Calculations on La2NbVO8 (I-4) with SevenNet-0 (machine-learned potential) yield a C$_{44}$ of 32.70 GPa, a Poisson's ratio ν$_H$ in the Hill approximation of 0.363, a longitudinal sound speed in the polycrystalline material of 5.418 km/s, a polycrystalline shear wave velocity of 2.511 km/s and a Debye temperature Θ$_D$ from the average sound velocity of 347.8 K.